Calculations on PbZnCd2SSe3 in Pm with BLYP (remark: doubtful: the cell and its end members may not have kept one structure) yield an enthalpy of mixing ΔH_mix from the Pmm2 end members PbCd3SSe3 and PbZn3SSe3 of 4.051 meV atom⁻¹.